| compound | symmetry | theory | result |
|---|---|---|---|
| ordered InAs$_{0.5}$P$_{0.5}$ | I-42d | r2SCAN+rVV10 | effective mass of conduction electrons within the a–b plane 0.051 m_e; electron effective mass along c 0.050 m_e |
| Ce$_4$FeO$_{10}$ (cerium iron oxide) | P2/c | r2SCAN | average on-site plus induced spin moment μ$_s$ per Fe 4.28 Bohr magnetons |
| Cs1 H2 I1 | Pmmn | r2SCAN+rVV10 | electron DOS mass m$_{de}$ 1.4 m_e; effective density of states at the conduction band edge at 300 K 4.3e+19 per cm³; CB1–CB2 separation 0.38 eV; m$_h$ 2.7 m_e; hole density-of-states effective mass 7.1 m_e; effective DOS N$_v$ (T = 300 K) 4.8e+20 per cm³ |
| Sc$_2$Ge (scandium germanide) | P4/nmm | r2SCAN | average interband ε₂ between 800 and 2500 nm 17 |
| PaUSb$_4$ (protactinium uranium antimonide) | P4mm | r2SCAN+rVV10 | closest Sb–Sb contact distance 3.05 angstrom; shortest Pa–Sb distance 3.14 angstrom; shortest U–Sb distance 3.15 angstrom |
| LiMgPdSn-type VCoRuSi | - | r2SCAN | ΔE$_f$ -0.5 eV per atom |
| Cs2BaP4O12 | I-4 | r2SCAN | shortest P–O distance 1.48 angstrom; shortest Ba–O distance 2.73 angstrom; shortest Cs–O distance 3.06 angstrom |
| As1 Pd3 Sb1 | C2/m | r2SCAN | optical dielectric constant (real part, 633 nm) -9.3; optical dielectric constant (imaginary part, 633 nm) 20 |
| La-Y-Ir-Zn compound LaYIrZn | F-43m | r2SCAN | ε$_2$^inter(3 eV) 12; ε$_2$^inter(5 eV) 9.5 |
| ordered Sc$_2$Mg$_{0.5}$Zn$_{0.5}$Al | R-3m | r2SCAN | principal EFG component V$_{zz}$ at the Mg site -0.31 ×10²¹ V/m²; electric field gradient asymmetry η at the magnesium nucleus 0.00; Mg quadrupolar coupling constant C$_Q$ (absolute value) 1.48 MHz; highest NQR transition frequency for Mg 0.445 MHz; principal EFG component V$_{zz}$ at the Zn site 0.75 ×10²¹ V/m²; electric field gradient asymmetry η at the zinc nucleus 0.00 |
| Ti-Ir compound Ti$_3$Ir | Immm | r2SCAN | (ρλ)_max (worst transport axis) 19.7 ×10⁻¹⁶ Ω m² |
| Sr$_2$LaInSe$_4$ (strontium lanthanum indium selenide) | P2/m | r2SCAN+rVV10 | number of electrons in occupied 5d states per La atom 1.7; number of electrons in occupied 4f states per La atom 0.2; mean energy of the filled lanthanum 4f states measured from the valence band edge -2.67 eV; number of electrons in occupied 5s states per In atom 1.9; mean energy of the filled indium 5s states measured from the valence band edge -3.18 eV; number of electrons in occupied 5p states per In atom 1.1 |
| Rh-Pd-Be compound RhPd$_2$Be$_3$ | P4/mmm | r2SCAN | ε$_2$^inter(0.5 eV) 17; ε$_2$^inter(0.75 eV) 14; ε$_2$^inter(1 eV) 17; ε$_2$^inter(1.25 eV) 21; ε$_2$^inter(1.5 eV) 26; ε$_2$^inter(2 eV) 19 |
| Sc-Co-Cu-Zn compound Sc$_2$Co$_2$CuZn$_5$ | P4/mbm | r2SCAN | ΔE$_f$ -0.2 eV per atom |
| BaCu$_5$AuP$_2$ (barium copper gold phosphide) | P4/mmm | r2SCAN | ΔE$_f$ -0.4 eV per atom |
| FrRuCl6 | R-3m | r2SCAN+rVV10 | average atomic basin volume of francium from Bader analysis 43.4 Å³; average atomic basin volume of ruthenium from Bader analysis 11.8 Å³; average atomic basin volume of chlorine from Bader analysis 30.1 Å³ |